Crystal & Symmetry & System & experimental value & Theory & Remark & Result \\
\hline
MoReSe$_4$ & P-6m2, No. 187 & - & - & LDA & - & density of states within about 0.2 eV of the Fermi energy 0.547 states/eV per atom \\
germanium & - & two-dimensional crystal & - & LDA & - & density of states within about 0.2 eV of the Fermi energy 0.148 states/eV per atom \\
SnReS$_4$ & P-6m2, No. 187 & - & - & vdW-DF-C09 & - & density of states within about 0.2 eV of the Fermi energy 0.393 states/eV per atom; G$_{Hill}$ 24.19 GPa; E$_{Hill}$ 64.23 GPa; elastic stiffness c11 156.3 GPa; elastic stiffness c12 100.4 GPa; elastic stiffness c13 17.33 GPa \\
ZrTaCl$_6$ & Fm-3m, No. 225 & - & - & r²SCAN & - & density of states within about 0.2 eV of the Fermi energy 0.532 states/eV per atom \\
rock-salt InSb & Fm-3m & +1% uniaxial strain along [111], other dimensions held & - & PBEsol & doubtful: the k-mesh, or the interpolation on it, may be too coarse & density of states within about 0.2 eV of the Fermi energy 0.625 states/eV per atom; ⟨v$_F$⟩ 10.01 10⁵ m/s \\
TiNiGeSi & Pmn21 & - & - & PBE & - & density of states within about 0.2 eV of the Fermi energy 0.341 states/eV per atom \\
Cu$_2$Ru$_2$AsSb & P4mm, No. 99 & - & - & PBEsol & - & density of states within about 0.2 eV of the Fermi energy 0.396 states/eV per atom \\
Cu6Zn & R-3m & +3% biaxial strain in the (0001) plane & - & PBE & - & density of states within about 0.2 eV of the Fermi energy 0.293 states/eV per atom \\
In$_4$N$_3$As & Amm2, No. 38 & (010) biaxial strain, ε$_∥$ = +2%, ε$_⊥$ = 0 & - & PBEsol & - & density of states within about 0.2 eV of the Fermi energy 0.129 states/eV per atom \\
scandium monotelluride & P6$_3$/mmc, No. 194 & ε_[0001] = +3%, uniaxial & - & AM05 & doubtful: the average over energy may be far from the value at the Fermi level itself, and can even change the other way & density of states within about 0.2 eV of the Fermi energy 0.592 states/eV per atom \\
CoPt3GeSi3 & Pm & -2% biaxial strain in the (010) plane & - & PBEsol & - & density of states within about 0.2 eV of the Fermi energy 0.279 states/eV per atom \\
gold dioxide & Fmmm, No. 69 & (001) biaxial strain, ε = +1.5% & - & LDA & - & density of states within about 0.2 eV of the Fermi energy 0.896 states/eV per atom; ⟨v$_F$⟩ 2.426 10⁵ m/s; strain energy per atom 4.264 meV per atom; mean in-plane stress σ$_∥$ (positive = tensile) 3.147 GPa \\
HfZr$_2$TiSi$_4$ & Pm, No. 6 & (001) biaxial strain, ε = +1% & - & vdW-DF2 & - & density of states within about 0.2 eV of the Fermi energy 0.299 states/eV per atom; strain energy per atom 2.439 meV per atom; mean in-plane stress σ$_∥$ (positive = tensile) 2.198 GPa \\
TaTi2VSi4 & Pmmm & -3.6% biaxial strain in the (001) plane & - & PBEsol & - & density of states within about 0.2 eV of the Fermi energy 0.568 states/eV per atom \\
CoFe & P-6m2 & -1.5% biaxial strain in the (0001) plane, other dimensions held & unstrained Fe0.5Co0.5 (alloy): ordered moment 2.9 μB (for Fe, neutron diffraction) & PBE & - & density of states within about 0.2 eV of the Fermi energy 1.521 states/eV per atom; ⟨v$_F$⟩ 2.346 10⁵ m/s; near-E$_F$ spin polarization -52.12 %; highest spin magnetic moment among all atomic sites 2.293 μ_B; strain energy per atom 7.586 meV per atom; mean in-plane stress σ$_∥$ (positive = tensile) -6.129 GPa \\
Bi₂TiAlO₆ & Fm3̄m & P = 9 GPa & - & r²SCAN & doubtful & density of states within about 0.2 eV of the Fermi energy 0.337 states/eV per atom \\